Calculated properties

Task: estimate the GGA-PBE result for an ultrathin sheet of Ga2Cu2SSe3 (remark: doubtful).
Answer: electron affinity 5.17 eV

Q: What does PBE+D3(BJ) give for W3ReS2Se6 (space group P3m1)?
A: The volume is 19.0 Å³/atom.

Q: What does GGA-PBE give for L1₁-ordered CuPt (biaxial ε_∥ = -1%, (0001) plane) (remark: doubtful)?
A: The energy relative to the unstrained cell is 3.286 meV/atom.

Q: What does PBE+U give for Fe2BiNa3O6 (space group No. 12)?
A: The net magnetic moment is 0.00 μB/atom.

Q: What does r2SCAN+D3(BJ) give for CuCdSnO3 (space group P4mm)?
A: The calculated band gap is 0.00 eV.

Task: estimate the GGA-PBE result for HfFe2Si2 (space group No. 57).
Answer: density of states within about 0.4 eV of the Fermi level 0.633 states/eV per atom, spin polarisation near the Fermi level -5.62 % and largest spin moment on one atom 1.195 μB

Task: estimate the r2SCAN+D3(BJ) result for ReNb2WS8 (space group No. 25) (biaxial ε_∥ = -1%, (001) plane).
Answer: volume 18.1 Å³/atom

Task: estimate the MACE-MPA-0 (machine-learned potential) result for AlInSe3 (space group No. 155).
Answer: volume 23.6 Å³/atom

Task: estimate the GGA-PBEsol result for W2InCuO8 (space group No. 3) (ε_[001] = -2%, uniaxial).
Answer: energy relative to the unstrained cell 2.836 meV/atom

Q: What does rVV10 give for Sn2SSe (space group No. 31) (pressure: 2 GPa) (remark: without LO-TO splitting)?
A: The highest zone-center phonon frequency is 243 cm-1.

Q: What does SevenNet-0 (machine-learned potential) give for ZrSi4Ge5 (space group No. 119)?
A: The lowest optical phonon at the zone centre (negative if imaginary) is 13.63 cm⁻¹.

Q: What does revPBE give for ε-TiH2 (+1% biaxial strain in (110), no Poisson relaxation) (remark: without LO-TO splitting)?
A: The highest zone-center phonon frequency is 1292 cm-1.

Q: What does DFT-LDA give for Al2Ga2SiO8 (space group No. 8) (biaxial ε_∥ = -0.75%, (001) plane)?
A: The mean electron effective mass is 0.38 m_e.

Task: estimate the GGA-PBEsol result for CuMnTe2 (space group No. 164).
Answer: density of states within about 0.2 eV of the Fermi level 0.493 states/eV per atom, mean Fermi velocity 4.724 10⁵ m/s, spin polarisation near the Fermi level 18.63 % and largest spin moment on one atom 3.719 μB

Task: estimate the PBEsol+D3(BJ) result for PbAgLi2 (space group No. 216).
Answer: formation energy -0.32 eV/atom

Task: estimate the GGA-PBEsol result for TaZrHfN3 (space group No. 164).
Answer: density of states within about 0.4 eV of the Fermi level 0.331 states/eV per atom